| crystal | space group | system | method | remark | result |
|---|---|---|---|---|---|
| α-quartz SiO2 | P3221 | F on O's site next to a vacancy of Si, charge -2, spin 1/2, about C1 symmetry | r2SCAN on HSE06 geometries | HSE06, which gave the structure, may spread the hole too far | total spin population on the F atoms 0.00 electrons; total spin population on the O atoms 0.98 electrons; total spin population on the Si atoms 0.02 electrons |
| monoclinic HfO2 | - | lanthanum incorporated on the hafnium sublattice (LaHf), spin-polarized, total moment 3 μB at charge state +2 and 2 μB at charge state +1 | DD-r2SCAN | the same atoms are lower as another defect; from an extrapolated curve; such values missed their lab check | structural relaxation energy of the q = +2 state from the atomic positions of the q = +1 state 1.11 eV; electron–phonon coupling strength (Huang–Rhys factor) in charge state +2, from the geometry of charge state +1 36 |
| clean Si(100)-p(2×2) surface with asymmetric dimers | - | surface Si atom (bonded to 3 Si, and to N of the adsorbate; 0.3 Å below the adsorbate-free surface's top heavy atom) beside intact adsorbed SiH3(NMe2), at a coverage of 0.85/nm² | r2SCAN+rVV10 | at best metastable, as a reacted form is lower | smallest bonded Si–Si distance 2.38 Å; maximum Si–Si bond length 2.43 Å; Si(surface)-N(adsorbate) bond distance 1.94 Å |
| monoclinic (P21/c) HfO2 with Al on 12.5% of the cation sites, Ge on 6.25% of the cation sites and compensating vacancies on 3.12% of the O sites | - | stress-free, one quasi-random Hf26Al4Ge2O62 cell | r2SCAN+rVV10 | - | lattice angle β 98.9 degrees; unit-cell volume per cation site 33.42 Å³ |
| amorphous MoO3, OH coverage 4.1 nm⁻² (native MoOx model) | - | bis(cyclopentadienyl)dimethylhafnium adsorbed, A = 1.46 nm² per cell | rev-vdW-DF2//r2SCAN+rVV10 | not checked against measurements; one patch of a glass that a learned potential made | non-dissociative adsorption energy (negative if bound) -0.78 eV |
| InAs | F-43m | antiphase boundary on (110), after sliding sideways from the ideal structure, with 10×10²⁰ free holes per cm³ | r²SCAN | not checked against measurements | fault energy per unit area 344 mJ/m² |
| amorphous InGaZnO4 (cooled at 270 K/ps) | - | O atom (of a hydroxyl; neighbours Ga at 2.06 Å (which has 5 O), Zn at 2.14 Å (5 O), In at 2.17 Å (6 O); H at 0.964 Å; 0.96 Å from the defect) at interstitial H (charge +1; as a hydroxyl; nearest metals Ga at 2.3 Å, In at 2.5 Å, Ga at 2.5 Å, Zn at 2.6 Å and Ga at 2.7 Å) | HSE06 on r2SCAN geometries | such values missed their lab check; a learned potential made the glass | ¹⁷O quadrupolar coupling constant C_Q -6.14 MHz; η (EFG) 0.47 |
| gadolinium-doped wurtzite Al0.67Sc0.33N (8.33% of cation sites) | - | σ = 0, single SQS configuration, Al28Sc16Gd4N48 | r²SCAN | the same calculation in r2SCAN+rVV10 missed its lab check | k_t^2 18.8 % |
| polar orthorhombic (Pca2_1) ZrO2, Ce on 12.5% of cation sites, dopants filling adjacent cation planes in turn, planes normal to the polar phase's c axis | - | homogeneous switching, Pca2_1 → Pbcm → Pca2_1 with O crossing the cation planes, stress-free Zr28Ce4O64 cell | LDA | not checked against measurements | polarization reversal barrier 133.1 meV per formula unit; E_reversed − E_initial (dopants fixed in place) -0.2 meV per formula unit; spontaneous polarization P_s (half the switched charge along c) 72.3 μC cm⁻² |
| the reaction MoOBr* → MoO* + Br* on Si-terminated hexagonal MoSi2(10-11) | - | - | harmonic transition-state theory on optB88-vdW//rev-vdW-DF2 | the same calculation in rev-vdW-DF2 missed its lab check on barriers; the surface itself rearranges | log10 of the forward rate constant in s⁻¹ at 200 °C 1.1; log10 of the forward rate constant in s⁻¹ at 300 °C 3.1; log10 of the forward rate constant in s⁻¹ at 400 °C 4.5; common logarithm of the rate constant of the back reaction in s⁻¹ per site, at 300 °C and unit coverages 5.9 |
| inward diffusion of C at the W(110) surface | - | 1.8 C atoms/nm², from its most stable site on the surface to that up to 2.15 Å deep | r2SCAN+rVV10 + harmonic transition-state theory on rescaled rev-vdW-DF2 geometries and vibrations | - | log₁₀ k (T = 200 °C, k in s⁻¹) -13.8; log₁₀ k (T = 300 °C, k in s⁻¹) -9.1; log₁₀ k (T = 400 °C, k in s⁻¹) -5.9 |
| NH3(a) → NH2(a) + H(a) on the Ir(111) surface with a preadsorbed fluorine density of 13.6 atoms/nm² | - | in-plane cell area 1.03 nm² | r2SCAN+rVV10//rev-vdW-DF2 | not checked against measurements | reaction energy relative to isolated adsorbed species, without coadsorbate interactions 1.46 eV |
| freestanding HfO2 membrane with (001) faces and 6 cation layers, derived from the polar oIII polymorph (Pca2_1) | - | P along [001], 1×2 supercell, 2 each of OH⁻ on the (+) polar surface and H⁺ on the (−) polar surface, Hf-site doping with 1 Ba plus 1 O vacancy per 52 Å² supercell, Ba in cation layer 1 counted from the (−) surface | r2SCAN on r2SCAN+rVV10 geometries | the same calculation in r2SCAN+rVV10 missed its lab check; the doped film is only metastable with the dopants in the middle; includes a lasting rearrangement of the host with the dopants in the middle | segregation energy from the film's middle (negative if favorable) -2.824 eV per Ba |
| Co(acac)2 adsorbed on Co/Si-terminated CoSi2(110) | - | acac: acetylacetonate | r2SCAN+rVV10//rev-vdW-DF2 | the same calculation in rev-vdW-DF2 missed its lab check; may be bound too weakly, as this method favours another spin | E_ad (negative = bound) -3.24 eV; reaction energy to form it from solid cobalt and gaseous CH4, H2O and H2 9.14 eV |
| 4H-SiC | - | tin incorporated on the silicon sublattice (SnSi), 4H, Si(h) site, neutral defects at 1×10²⁰ cm⁻³, directionally averaged | PBEsol (partly with r2SCAN force constants) + T-matrix and Boltzmann transport | the same calculation in r2SCAN missed its lab check; from a small supercell, whose images affect the defect strongly | κ_L (300 K, boundary MFP 20 nm) 25.4 W/(m K); κ_L (300 K, boundary MFP 100 nm) 53.7 W/(m K); κ_L (300 K, boundary MFP 1000 nm) 86.1 W/(m K) |
| transfer of the cyclic CCHCHCHCH ligand from adsorbed Co(cyclo[CCHCHCHCH])(CO)2 to the Co(0001) surface, giving Co(CO)2* and cyclo[CCHCHCHCH]* | - | - | harmonic transition-state theory on RPBE//rev-vdW-DF2 | - | log10 of the forward rate constant in s⁻¹ at 200 °C 3.0; log10 of the forward rate constant in s⁻¹ at 300 °C 4.7; log10 of the forward rate constant in s⁻¹ at 400 °C 5.9; common logarithm of the rate constant of the back reaction in s⁻¹ per site, at 300 °C and unit coverages 7.5 |
| the gas-phase reaction SiMe3(acac) → SiMe3 + acac | - | acac: acetylacetonato | a collision-limit estimate on r2SCAN-D4//PBE0-D3(BJ) | not checked against measurements | log10 of an upper bound on the high-pressure rate constant in s⁻¹ at 200 °C -22.3; log10 of an upper bound on the high-pressure rate constant in s⁻¹ at 300 °C -14.9; log10 of an upper bound on the high-pressure rate constant in s⁻¹ at 400 °C -9.7 |
| decomposition of adsorbed Al(C2H5)Cl to adsorbed AlCl and adsorbed C2H5 on Al/Rh-terminated RhAl(110) | - | - | RPBE//rev-vdW-DF2 | this method puts whole depositions too far uphill | reaction energy relative to isolated adsorbed species, without coadsorbate interactions 0.12 eV |
| Pt(CH2CHCH2)2 + HCOOH → Pt(CH2CHCH2)(HCOO) + CH3CHCH2 (gas-phase protonolysis) | - | - | CCSD(T)//ωB97X-D3(BJ) | the same calculation in ωB97M-V missed its lab check on transition metals' reaction enthalpies | enthalpy change from reactants to products at 298 K -3.4 kJ mol⁻¹ |
| aqueous Si-N acid hydrolysis of Si(OH)3-NH2 (SiN cluster model) with H3O⁺ | - | with 4 extra explicit water molecules and 1 M etchant, via an associative route | LC-ωPBE-D3(BJ)/SMD//B3LYP-D4 | this method missed its lab check; in ωB97M-V/SMD it lies below a neighboring minimum, so is no barrier from that side | Gibbs energy ΔG of transition state 2 (transfer of hydrogen) relative to the infinitely separated reactants at 25 °C -13.7 kJ mol⁻¹ |
| O monomer on Al(111) | - | - | transition-state theory on RPBE with r2SCAN+rVV10's prefactor | the same calculation in r2SCAN+rVV10 missed its lab check on barriers | per-path rate constant for hopping in the lowest-barrier direction at 25 °C 4.7 s⁻¹; per-path rate constant for hopping in the lowest-barrier direction at 100 °C 1400 s⁻¹; per-path rate constant for hopping in the lowest-barrier direction at 250 °C 900000 s⁻¹; per-path rate constant for hopping in the lowest-barrier direction at 400 °C 3.3e+07 s⁻¹ |
| Cu substituting for Al at the Σ3 (112)[1-10] symmetric tilt grain boundary in CsCl-type RuAl | - | number of solute atoms per unit GB area = 2.29 nm⁻² | PBEsol + Landauer transport | the same calculation in r2SCAN missed its lab check on pure metals' clean boundaries; a lower, rearranged form isn't counted; may not be converged | change in specific resistance relative to the clean grain boundary 0.141 fΩ m²; Sharvin-corrected specific resistance 0.763 fΩ m²; mean probability of electron backscattering at the interface 51.0 %; Landauer conductance per unit area 0.6692 ×10¹⁵ S/m² |
| gaseous Co(SiH3)⁺ | - | quartet, cation of: (silyl)cobalt | ωB97X-D3(BJ) | - | ZPE correction 0.652 eV; lowest harmonic frequency 239 1/cm; harmonic wavenumber of the highest-frequency mode 2308 1/cm |
| gas-phase unimolecular decomposition of the TaO2Cl cation to TaOCl + O⁺ | - | - | ωB97M-V//ωB97X-D3(BJ) | not checked against measurements; a ground state's spin is unsure; spin-contaminated; lacks the spin-orbit correction | ΔE of dissociation at 0 K 10.16 eV |